DFT-r2SCAN run on cubic GaP, Ge_P, total magnetic moment 1 μB for q = 0 and 0 μB for q = -1 (remark: depends on the cell's size; such barriers missed their lab check, and real ones can be far lower) finished: Marcus barrier for hole capture in charge state -1 = 0.02 eV
DFT-HSE06 run on diamond (C), V_C-O_C complex, total magnetic moment 2 μB for q = 0 and 3 μB for q = -1 (remark: the spin is unsure; other motions may carry the capture; the carrier changes its orbital on the way; such barriers missed their lab check, and real ones can be far lower) finished: electron capture barrier from Marcus theory (initial charge state 0) = 0.28 eV, Marcus barrier for hole capture in charge state -1 = 0.65 eV
HISS run on rhombohedral LaAlO3, V_Al, total magnetic moment 3 μB for q = +2 and 2 μB for q = +1 (remark: the same atoms are lower as another defect; the spin is unsure; such barriers missed their lab check, and real ones can be far lower) finished: electron capture barrier from Marcus theory (initial charge state +2) = 2.22 eV, classical thermal barrier for hole capture from the 1D configuration-coordinate model, starting charge state +1 = 0.02 eV, Marcus barrier for hole capture in charge state +1 = 0.03 eV
DFT-r2SCAN run on c-BN, N_B, total magnetic moment 0 μB for q = 0 and 1 μB for q = -1 (remark: a lower electronic state was found; other motions may carry the capture; from an extrapolated curve; such barriers missed their lab check, and real ones can be far lower) finished: Marcus barrier for hole capture in charge state -1 = 0.52 eV
HISS run on diamond cubic Si, Cr_i-Al_Si complex, total magnetic moment 4 μB for q = +1 and 5 μB for q = 0 (remark: the carrier changes its orbital on the way; such barriers missed their lab check, and real ones can be far lower) finished: Marcus barrier for hole capture in charge state 0 = 0.35 eV
DFT-r2SCAN run on HfSiO4 in I41/amd, Sn on Hf's site, net spin 0 μB at charge 0 and 1 μB at charge -1 (remark: one charge is never the lowest (negative U); such barriers missed their lab check, and real ones can be far lower) finished: electron capture barrier from Marcus theory (initial charge state 0) = 0.01 eV, classical thermal barrier for hole capture from the 1D configuration-coordinate model, starting charge state -1 = 2.28 eV, Marcus barrier for hole capture in charge state -1 = 1.83 eV
DFT-HSE06 run on zinc-blende SiGe in F-43m, V_Si-P_Si complex, alloy with ordered site occupancy, spin-only moment 2 μ_B at charge state -1, 1 μ_B at charge state -2 (remark: the same atoms are lower as another defect; the spin is unsure; such barriers missed their lab check, and real ones can be far lower) finished: electron capture barrier from Marcus theory (initial charge state -1) = 0.01 eV, Marcus barrier for hole capture in charge state -2 = 0.61 eV
DFT-HSE06 run on corundum (Al2O3), As_O, total magnetization (μB): 0 for q = +3, 1 for q = +2, metastable minimum for q = +2 (remark: it has rearranged away from the named sites; one charge is never the lowest (negative U); such barriers missed their lab check, and real ones can be far lower) finished: electron capture barrier from Marcus theory (initial charge state +3) = 0.43 eV, classical thermal barrier for hole capture from the 1D configuration-coordinate model, starting charge state +2 = 1.04 eV, Marcus barrier for hole capture in charge state +2 = 0.90 eV
DD-r²SCAN run on monoclinic HfO2, La_Hf-C_O complex, on O bonded to 3 Hf at 2.08 Å on average, magnetization 0 μB per cell at charge +3 and 1 μB per cell at charge +2 (remark: it has rearranged away from the named sites; such barriers missed their lab check, and real ones can be far lower) finished: electron capture barrier from Marcus theory (initial charge state +3) = 0.49 eV
DD-r²SCAN run on C-type Y2O3, Ni_Y, at the Y site with 6 O neighbors (average distance 2.28 Å), spin moment 2 μB in the -1 charge state and 1 μB in the -2 charge state, with the -2 charge state in a metastable structure (remark: a real capture probably passes through an excited state; one vibration describes it poorly; from an extrapolated curve; such barriers missed their lab check, and real ones can be far lower) finished: electron capture barrier from Marcus theory (initial charge state -1) = 0.17 eV
DFT-r2SCAN run on cubic In2O3, V_In-Ti_In complex, at In sites with 6 O neighbors (average 2.18 Å) and 6 O neighbors (average 2.19 Å), spin moment 1 μB in the -1 charge state and 0 μB in the -2 charge state, with the -1 charge state in a metastable structure (remark: one charge is never the lowest (negative U); the host also self-traps holes; such barriers missed their lab check, and real ones can be far lower) finished: Marcus barrier for hole capture in charge state -2 = 0.02 eV
DFT-r2SCAN run on 4H-SiC in P6_3mc, defect pair of a hydrogen interstitial and vanadium substituting for silicon, at a hexagonal (h) Si lattice site, total spin moment 2 μB in the 0 charge state and 1 μB in the -1 charge state, a metastable rather than ground state in the 0 charge state (remark: a lower electronic state was found; one vibration describes it poorly; from an extrapolated curve; such barriers missed their lab check, and real ones can be far lower) finished: electron capture barrier from Marcus theory (initial charge state 0) = 0.01 eV
DFT-r2SCAN run on monoclinic ZrO2 in P21/c, Ir on Zr's site, net spin 1 μB at charge -2 and 0 μB at charge -3 (remark: one charge is never the lowest (negative U); the host also self-traps holes; such barriers missed their lab check, and real ones can be far lower) finished: Marcus barrier for hole capture in charge state -3 = 1.83 eV
DFT-r2SCAN run on wurtzite GaN in P6_3mc, N_i-H_i complex, total magnetic moment 0 μB for q = +2 and 1 μB for q = +1 (remark: a lower electronic state was found; the pair isn't bound at some charges; one charge would lose its carrier to a band; such barriers missed their lab check, and real ones can be far lower) finished: electron capture barrier from Marcus theory (initial charge state +2) = 1.81 eV, classical thermal barrier for hole capture from the 1D configuration-coordinate model, starting charge state +1 = 0.41 eV, Marcus barrier for hole capture in charge state +1 = 0.40 eV
DFT-HSE06 run on sinoite (Si2N2O), Cu_Si, total magnetic moment 2 μB for q = -1 and 1 μB for q = -2 (remark: such barriers missed their lab check, and real ones can be far lower) finished: Marcus barrier for hole capture in charge state -2 = 1.28 eV
DFT-HSE06 run on zinc-blende GaAs, H_i-V_As complex, magnetic moment 0 μB in charge state 0 and 1 μB in charge state -1, metastable configuration in charge states 0 and -1 (remark: one charge is never the lowest (negative U); other motions may carry the capture; from an extrapolated curve; such barriers missed their lab check, and real ones can be far lower) finished: Marcus barrier for hole capture in charge state -1 = 0.36 eV